DFT results

scheelite-type NdAsO4, (001) surface, 5.7 Å film
functional: N12-SX
net magnetic moment: 0.50 μB/atom

IrO3 (R-3c), neutral native O interstitial, 32-atom cell, O-rich
functional: DFT (LDA)
remark: doubtful: it includes the strain energy of another functional's geometry
formation energy: 1.53 eV

Y3Sc4N7 (I4mm)
functional: DFT-PBEsol
shear modulus (Hill average): 141.2 GPa
Young's modulus (Hill average): 338.2 GPa
elastic constant C11: 374.1 GPa
elastic constant C12: 91.85 GPa
elastic constant C13: 91.47 GPa

AgCu9 (C2/m), (100) surface, 4.0 Å film
functional: hybrid DFT (HSE06)
remark: doubtful
density of states within about 0.2 eV of the Fermi level: 0.314 states/eV per atom